crystal, space group, system, theory, remark, result
rhombohedral Ag4InMg3, No. 166, "substitutional lithium on the silver site (14-fold site), 1/16 substitution", PBEsol, -, density of states within about 0.4 eV of the Fermi energy 0.263 states/eV per atom
trigonal S7TeV2W2, No. 156, "substitutional phosphorus on the sulfur site (site 7 of 7), with 14.3% phosphorus", r2SCAN, -, density of states within about 0.4 eV of the Fermi energy 0.427 states/eV per atom; spin polarization P close to the Fermi level -20.95 %; cell spin magnetic moment 1.733 μ_B; maximum site-projected spin moment 0.930 μ_B
monoclinic Al3As6GaIn2, No. 12, -, r2SCAN, -, density of states within about 0.4 eV of the Fermi energy 0.317 states/eV per atom
PdNiSi2, P21/m, "Ga substituting for Si (8-fold site), 6.25% Ga", r2SCAN, -, density of states within about 0.4 eV of the Fermi energy 0.286 states/eV per atom
CuPt-ordered In0.5Ga0.5Sb, -, -, LDA, -, density of states within about 0.4 eV of the Fermi energy 0.050 states/eV per atom
trigonal PtS3TeW, No. 156, -, LDA, -, density of states within about 0.4 eV of the Fermi energy 0.452 states/eV per atom
rhombohedral C5Ta4Zr, No. 166, "substitutional chlorine on the carbon site (site 2 of 3), 1/20 substitution", rev-vdW-DF2, -, density of states within about 0.4 eV of the Fermi energy 0.296 states/eV per atom
trigonal SSeTi, No. 164, -, r2SCAN+D3(BJ), doubtful, density of states within about 0.4 eV of the Fermi energy 0.253 states/eV per atom